We ran SevenNet-0 (machine-learned potential) on the (001) surface plane of Fe2Ir (space group C2/m) (slab thickness = 5.8 Å) and found that its surface energy γ is 1.8 J/m².

When Ce substituting for Hf in HfO2 (space group P42/nmc) (1 in 8) is calculated with DFT-HSE06 (remark: doubtful: two programs disagree under PBEsol), the ΔE_sub is 0.3 eV.

We ran DFT-r2SCAN on the (110) surface of UAs (space group Pm-3m) (9.8 Å film) and found that its density of states N(E) averaged over approximately EF ± 0.2 eV is 0.772 states/eV per atom, its spin polarization near the Fermi level is 75.06 % and its highest spin magnetic moment among all atomic sites is 2.805 μB.

When a substitutional bromine impurity at the selenium site (Br(Se)) (next to 4 Ca) in BaCa2MgSe4 (space group Cmcm) (1/16 substitution) is calculated with r2SCAN+SOC, the theoretical largest gap near EF is 2.398 eV and the theoretical occupied-unoccupied gap is 0.000 eV.

When the (110) surface plane of Hf2Pt2InSb (space group I-42d) (slab thickness = 8.9 Å) is calculated with DFT-PBEsol, the surface energy γ is 1.9 J/m².

When Se substituting for As in Al4P2AsSb (space group Amm2) (1 in 6) is calculated with GAM, the theoretical largest gap near EF is 0.649 eV and the theoretical occupied-unoccupied gap is 0.000 eV.

When neutral selenium on the sulfur site (Se(S)) (site 4 of 4) in Hf2SnS4Se2 (space group P3m1) (36 atoms/cell) is calculated with DSH+SOC, the theoretical largest gap near EF is 1.279 eV and the theoretical occupied-unoccupied gap is 1.279 eV.

When the (101) surface plane of Ta2W3 (space group P4/mmm) (slab thickness = 12.5 Å) is calculated with optB88-vdW (remark: doubtful: it includes the strain energy of another functional's geometry), the surface energy γ is 3.8 J/m².

We ran DFT-r2SCAN on Ag8Sn (space group I4/mmm) and found that its average volume per atom is 18 A^3/atom.

When the (110) surface plane of YAg2Al (space group Fm-3m) (slab thickness = 4.8 Å) is calculated with DFT-r2SCAN, the work function Φ is 3.4 eV.

When a (010)-oriented film of Ba3Cu2O5 (roughly 8 angstroms thick, using the ordered phase's crystallographic axes, outermost barium atoms replaced by strontium) is calculated with DFT-r2SCAN, the highest spin magnetic moment among all atomic sites is 0.277 μB.

We ran DFT-PBEsol on the (10-11) surface plane of cesium nonachlorodibismuthate (space group P321) (slab thickness = 10.8 Å) and found that its surface energy γ is 0.1 J/m².